Simulation summary

Within r2SCAN, HfTiRhAu3 (space group #99) (superlattice with a 2 + 2 repeat) is found to have a density of states within about 0.4 eV of the Fermi energy of 0.521 states/eV per atom.
Within LDA, a sheet of InGaSSe2 (bilayer, one layer rotated by 180°, Se directly above Ga) is found to have a computed bandgap of 0.00 eV.